interstitial C in a stack of amorphous HfO2 between TiN(001) electrodes with 5.2 extra O per nm², 8.6×10¹³ cm⁻² in the outer plane of the electrode at interface 1; LAK (remark: one site in one model; includes another atom's leaving its site; includes a wider rearrangement of the stack; not checked against measurements); formation energy at the electrode's Fermi level (against graphite): 2.27 eV